First-principles data

Calculations on BaIrAsO6 (P312) with GGA-PBEsol yield a formation energy of -1.6 eV/atom.